Calculated properties

With DFT-PBEsol, we obtain for fcc Ca in Fm-3m, #225 a cell length a of 5.455 Å, a mass per unit volume of 1.640 g/cm3 and a mean distance to the closest neighbouring atom of 3.857 Å. In the lab, it shows a = 5.58 Å and a density of 1.53 g/cm³ (298 K, from structural data).
Calculations on HfZr₃Ni₄Sn₄ intermetallic in P-43m, #215 with DFT (LDA) yield an average volume per atom of 18.1 Å³/atom.